[DFT (r2SCAN)] Mn8Si (space group I4/mmm), neutral Mn vacancy (next to 10 Mn and 2 Si), 27-atom cell, Mn-rich (remark: doubtful: the cells may be in different spin or electronic states, so their differences needn't come from the stated change): defect formation enthalpy ΔHf = -5.04 eV
[LAK] WCr3 (space group Fm-3m), neutral O interstitial, 32-atom cell, W-rich (remark: doubtful: it includes the strain energy of another functional's geometry): defect formation enthalpy ΔHf = -0.29 eV
[hybrid DFT (HSE06)] Al11Re4 (space group P-1, #2), neutral Al vacancy (V_Al) (site 4 of 6), 30-atom cell, Re-rich (remark: doubtful: it includes the strain energy of another functional's geometry): defect formation enthalpy ΔHf = 2.40 eV
[hybrid DFT (HSE06)] GdMg3 (space group Fm-3m, #225), neutral Mg antisite on the Gd site (Mg_Gd), 32-atom cell, Mg-rich (remark: not the ground state; doubtful: it includes the strain energy of another functional's geometry): defect formation enthalpy ΔHf = 0.12 eV
[hybrid DFT (HSE06)] K2Li2HfSe4 (space group C2/m), neutral K vacancy, 27-atom cell, from the pure elements (remark: doubtful: it includes the strain energy of another functional's geometry): defect formation enthalpy ΔHf = 3.34 eV
[DFT (PBEsol)] ordered CdSe0.75Te0.25 (space group P-4m2, #115), neutral Te vacancy (V_Te), 32-atom cell, from the pure elements: defect formation enthalpy ΔHf = 2.51 eV
[hybrid DFT (HSE06)] CaMg11Pd (space group P-1), neutral Mg vacancy (next to 2 Ca, 9 Mg and 1 Pd), 26-atom cell, from the pure elements (remark: doubtful: it includes the strain energy of another functional's geometry): defect formation enthalpy ΔHf = 0.80 eV
[SevenNet-0 (machine-learned potential)] CuO4Ru (space group Pnc2, #30), neutral O vacancy (V_O) (next to 2 Cu and 1 Ru), 24-atom cell, from the pure elements: defect formation enthalpy ΔHf = 0.84 eV
[DFT (r2SCAN)] Mg2STe (space group R3m), neutral Mg vacancy (next to 1 S and 3 Te), 64-atom cell, from the pure elements: defect formation enthalpy ΔHf = 3.84 eV
[hybrid DFT (HSE06)] InMg2Rh4Ti (space group P4/mmm, #123), neutral Ti vacancy (V_Ti), 32-atom cell, from the pure elements (remark: doubtful: it includes the strain energy of another functional's geometry): defect formation enthalpy ΔHf = 5.12 eV
[hybrid DFT (HSE06)] AuK3Se2 (space group R-3c, #167), neutral Au vacancy (V_Au), 24-atom cell, from the pure elements: defect formation enthalpy ΔHf = 1.96 eV
[vdW-DF-C09] Na10SrSn12 (space group I-43m), neutral Na-on-Sn antisite, 46-atom cell, from the pure elements (remark: doubtful: it includes the strain energy of another functional's geometry): defect formation enthalpy ΔHf = 1.18 eV
[DFT (PBEsol)] Mg2NiAg (space group Fm-3m), neutral Ag vacancy, 32-atom cell, from the pure elements: defect formation enthalpy ΔHf = 0.70 eV
[DFT (PBEsol)] Sr3FeCu2O9 (space group P-3), neutral Sr vacancy (site 1 of 2), 45-atom cell, from the pure elements: defect formation enthalpy ΔHf = 9.15 eV
[DFT (PBEsol)] HfInPd2 (space group P4/mmm, #123), neutral Hf antisite on the Pd site (Hf_Pd), 32-atom cell, from the pure elements: defect formation enthalpy ΔHf = 1.42 eV
[hybrid DFT (HSE06)] AgRh2Sc3 (space group P4/mmm, #123), neutral Sc vacancy (V_Sc) (13-fold site), 24-atom cell, from the pure elements (remark: doubtful: it includes the strain energy of another functional's geometry): defect formation enthalpy ΔHf = 2.70 eV